[r2SCAN meta-GGA] orthorhombic BaAl2Sn2 (Pnma, orthorhombic): N(EF) = 0.14 per eV per atom
[r2SCAN meta-GGA] cubic ScNiRuGa (F-43m, cubic): N(EF) = 0.22 per eV per atom
[r2SCAN meta-GGA] orthorhombic Ti2NbGa (Cmcm, orthorhombic): N(EF) = 0.78 per eV per atom
[r2SCAN meta-GGA] tetragonal Mg2Pd3Cu (P4/mmm, tetragonal): N(EF) = 0.29 per eV per atom
[r2SCAN meta-GGA] TaNb12Au3 (Pmmm): N(EF) = 1.06 per eV per atom
[r2SCAN meta-GGA] orthorhombic Ce3NS3 (Pnma, orthorhombic): N(EF) = 0.34 per eV per atom
[r2SCAN meta-GGA] hexagonal Hf6IrSb2 (P-62m, hexagonal): N(EF) = 0.50 per eV per atom
[r2SCAN meta-GGA] hexagonal Sr3MnN3 (P6_3/m, hexagonal): N(EF) = 0.45 per eV per atom
[r2SCAN meta-GGA] orthorhombic Mg5Pt2Ag (Pbam, orthorhombic): N(EF) = 0.28 per eV per atom
[r2SCAN meta-GGA] orthorhombic Ca2Pt2Ge3 (Cmcm, orthorhombic): N(EF) = 0.27 per eV per atom
[r2SCAN meta-GGA] orthorhombic Sc3Ni4Ge4 (Immm, orthorhombic): N(EF) = 0.47 per eV per atom
[r2SCAN meta-GGA] tetragonal MgPt6Al (P4/mmm, tetragonal): N(EF) = 0.73 per eV per atom
[r2SCAN meta-GGA] tetragonal CoNiZnAl (P4mm, tetragonal): N(EF) = 0.30 per eV per atom
[r2SCAN meta-GGA] Sr3AuZn3 (C2/m): N(EF) = 0.69 per eV per atom
[r2SCAN meta-GGA] tetragonal Rh2TiAl (I4/mmm, tetragonal): N(EF) = 0.31 per eV per atom
[r2SCAN meta-GGA] orthorhombic BaAu10Al2 (Fmmm, orthorhombic): N(EF) = 0.23 per eV per atom